Simulation summary

r²SCAN+rVV10 run on B1 ZrC finished: formation energy = -1.03 eV per atom [experiment: formation enthalpy -45 kcal/mol, or -0.976 eV/atom (NaCl type)]
DFT-r2SCAN run on Ni13Al2Te5 (space group #87) finished: formation energy = -0.29 eV per atom
r²SCAN+rVV10 run on In8AlAs9 (space group #119), (211) surface (remark: may be polar) finished: surface energy = 0.88 J/m²
DFT-HSE06 run on BeSi4O9 (space group P42) finished: complexity factor of the electrons in HSE06 = 1, electron mass in HSE06, in the lightest direction = 0.52 mₑ, electron mass in HSE06, in the heaviest direction = 0.56 mₑ, least vertical distance from the electrons' band to the next, near its edge, in HSE06 = 1.88 eV, assured complexity factor of the electrons in HSE06 = 1, assured density-of-states mass of the electrons in HSE06 = 0.52 mₑ
DD-r²SCANH with spin-orbit coupling run on Zn3BN3 (space group #176) finished: calculated band gap = 2.66 eV
DFT-r2SCAN run on Ac5Si3 (space group #193), (0001) surface, alt. termination finished: surface energy = 0.74 J/m²
r²SCAN+rVV10 run on Mo2SeS3 (space group P63/mmc) finished: volume = 18.7 Å³ per atom
DFT-r2SCAN run on β-MoB (space group #63), (111) surface finished: surface energy = 2.63 J/m²
HSEsol run on BaBiCl5 (space group C2/c) finished: calculated band gap = 3.36 eV
DFT-r2SCAN run on MgZnAl2As2Te2 (space group P-421m), (001) surface finished: surface energy = 0.43 J/m²
DFT-HSE06 run on CsGaH3 (space group #2) finished: calculated least direct gap = 4.21 eV
DFT-HSE06 run on RbInAs (space group P21/c) finished: calculated least direct gap = 1.21 eV
r²SCAN+U run on Cu2Ni2Mo3O12 (space group #15) finished: volume = 13.4 Å³ per atom
DFT-r2SCAN run on Na2La2V2SiO10 (space group #139) finished: net magnetic moment = 0.00 μB per atom
DFT-r2SCAN run on Ni3BeAlSi (space group #156) finished: shear modulus = 72 GPa, Young's modulus = 192 GPa
r²SCAN+rVV10 run on Pb11GdSbTe17 (space group #1) finished: density = 7.83 g/cm³, energy above competing phases = 104 meV/atom, cohesive energy = 3.18 eV/atom